Calculated properties

With r²SCAN+U, we obtain for TiCrO3 in P-1 an energy above competing phases of 22 meV/atom.

Calculations on RuTaP in P-62m (spin polarization neglected) with r2SCAN yield a shear modulus of 98 GPa and a Young's modulus of 263 GPa.